formula, symmetry, case, method, remark, result
MgHgZn3S5, R3m, -, PBEsol, -, heat of formation -0.78 eV/atom
In3GaSe3S, P3m1, -1.5% biaxial strain in the (0001) plane, PET-OMat-S+D3(BJ) (machine-learned potential), -, softest optical mode frequency at q = 0 (negative if unstable) 17.88 1/cm
Ni₂CoSi₆, "P3̄m1, trigonal", -, rVV10, -, volume 13.4 A^3/atom
Al₂LaYO₆, "R3, rhombohedral", -, r2SCAN, -, heat of formation -3.40 eV/atom
TiHf₃O₈, "Cmmm, orthorhombic", -, r2SCAN, doubtful, directionally averaged hole effective mass (harmonic mean) 0.697 m0
Al₃AuHf₂, "R3̄m, rhombohedral", "(112̄0) biaxial strain, ε = +1.2%", LDA, -, volume 16.9 A^3/atom
InPdAu, "P6₃/mmc, hexagonal", -, PBE, -, density of states within about 0.2 eV of the Fermi energy 0.324 states/eV per atom
Al₁₀NbW, "P312, trigonal", "-3% [0001] uniaxial strain, lateral dimensions fixed", rev-vdW-DF2, doubtful, density of states within about 0.4 eV of the Fermi energy 0.293 states/eV per atom
Rb2PtI6, Fm-3m, -3% biaxial strain in the (001) plane, r2SCAN, -, strain energy per atom 4.913 meV atom⁻¹; average in-plane stress (σxx + σyy)/2 (tensile > 0) -0.714 GPa
tetragonal HfO₂, -, "(001) in-plane biaxial strain of +4.5%, no out-of-plane cell relaxation", PBEsol, -, average electron effective mass 0.71 m0
ZnCdTe₂, "P3m1, trigonal", under an applied pressure of 3 GPa, PBEsol, without LO-TO splitting, highest phonon wavenumber at q = 0 (without LO–TO splitting) 192 1/cm
Zn₅MgO₆, "R3, rhombohedral", "(101̄0) biaxial strain, ε = +3%", PBEsol, -, unit-cell parameter c 16.10 Å; density 5.076 g/cm3; average nearest-neighbor distance ⟨dNN⟩ 1.989 Å; minimum first-shell distance around Mg 1.983 Å; d_max from Mg to its first coordination shell 2.001 Å; lattice strain perpendicular to the (101̄0) planes -3.088 %